{"compound": "amorphous Al2O3 with 7.2 OH per nm²", "system": "C atom (in a molecule with no bond to the surface; bonded to 2 H, N and C; one of 2 alike) of intact adsorbed SiMe3(NEt2), coverage 0.90 per nm²", "method": "PBEsol ΔSCF on r²SCAN+rVV10 geometries", "remark": "its lab check passed, but had no case like this; one small patch, and a learned potential made the glass; the surface is metastable, as it has a lower form", "core-level C 1s binding energy (from the vacuum level of the adsorbate-free surface, calibrated to one measured line) [eV]": 290.68}
{"compound": "clean (001) face of HfO₂ in the monoclinic phase", "system": "C atom (bonded to 3 H and C; one of 3 alike) of intact adsorbed GaEt3, adsorbate coverage of 0.95 per nm²", "method": "r²SCAN ΔSCF on r²SCAN+rVV10 geometries", "remark": "its lab check passed, but had no case like this; the surface is metastable, as it has a lower form", "core-level C 1s binding energy (from the vacuum level of the adsorbate-free surface, calibrated to one measured line) [eV]": 289.80}
{"compound": "H_fcc/Ru(0001) at θ_H = 1", "system": "C atom (in C8H23N2Si; bonded to 3 H and C; 4.0 Å above the adsorbate-free surface's top heavy atom; one of 2 alike) of reacted SiH2(NEt2)2 (turned into C8H23N2Si (with H from the slab, on Ru)), adsorbate coverage of 0.63 per nm²", "method": "PBEsol ΔSCF on r²SCAN+rVV10 geometries", "remark": "its lab check passed, but had no case like this; other products may be lower; the hole is probably overscreened in this small cell", "core-level C 1s binding energy (from the Fermi level, calibrated to one measured line) [eV]": 285.71}
{"compound": "bare anatase TiO2(101)", "system": "C atom (bonded to 3 H and Si; one of 3 alike) of intact adsorbed SiMe3(NMe2), coverage 0.86 per nm²", "method": "PBEsol ΔSCF on r²SCAN+rVV10 geometries", "remark": "its lab check passed, but had no case like this", "core-level C 1s binding energy (from the vacuum level of the adsorbate-free surface, calibrated to one measured line) [eV]": 289.83}
{"compound": "β-Si3N4(0001) with 6.0 OH and 6.0 NH per nm²", "system": "C atom (bonded to 3 H and Ga; one of 3 alike) of intact adsorbed GaMe3, coverage 0.67 per nm²", "method": "r²SCAN ΔSCF on r²SCAN+rVV10 geometries", "remark": "its lab check passed, but had no case like this; the surface is metastable, as it has a lower form", "core-level C 1s binding energy (from the vacuum level of the adsorbate-free surface, calibrated to one measured line) [eV]": 288.80}
{"compound": "hydroxylated α-cristobalite SiO₂(101) (single silanols, 4.9 OH/nm²)", "system": "C atom (in a molecule with no bond to the surface; bonded to 3 H and C) of intact adsorbed (1,5-cyclooctadiene)(ethylcyclopentadienyl)iridium, adsorbate coverage of 0.61 per nm²", "method": "r²SCAN ΔSCF on r²SCAN+rVV10 geometries", "remark": "its lab check passed, but had no case like this", "core-level C 1s binding energy (from the vacuum level of the adsorbate-free surface, calibrated to one measured line) [eV]": 290.46}
{"compound": "Cl:Si₀.₅Ge₀.₅(100)-(2×1) with both atoms of every dimer singly Cl-terminated", "system": "C atom (in CH3; bonded to 3 H, and to Ge of the surface) of reacted AlMe2(OiPr) (split into C4H10AlClO (with Cl from the slab, with no bond to the surface) and CH3 (on Ge)), adsorbate coverage of 0.82 per nm²", "method": "PBEsol ΔSCF on r²SCAN+rVV10 geometries", "remark": "its lab check passed, but had no case like this; one random arrangement of the alloy; other products may be lower", "core-level C 1s binding energy (from the vacuum level of the adsorbate-free surface, calibrated to one measured line) [eV]": 289.46}